Computed values

Pt8Pb (I4/mmm) was studied in r2SCAN, where its density equals 20.31 g/cm³, its energy above competing phases equals 55 meV/atom, its cohesive energy equals 5.38 eV/atom and its states at Fermi level equals 1.07 per eV per atom.